{"compound": "Heusler Fe2SbTi", "method": "r2SCAN", "number of 3d electrons per iron atom in filled states": 7.1, "occupied Fe 3d band center relative to the Fermi level [eV]": -2.00, "number of 3d electrons per titanium atom in filled states": 3.0, "occupied Ti 3d band center relative to the Fermi level [eV]": -2.25, "number of 5s electrons per antimony atom in filled states": 1.5, "occupied Sb 5s band center relative to the Fermi level [eV]": -11.42}
{"compound": "Cl6HgIn2Tl2", "space_group": "P-1, No. 2", "method": "r2SCAN+rVV10", "number of 6s electrons per thallium atom in filled states": 1.9, "occupied Tl 6s band center relative to the valence band maximum [eV]": -3.52, "number of 6p electrons per thallium atom in filled states": 0.8, "number of 5d electrons per mercury atom in filled states": 10, "occupied Hg 5d band center relative to the valence band maximum [eV]": -4.96, "number of 5s electrons per indium atom in filled states": 1.0}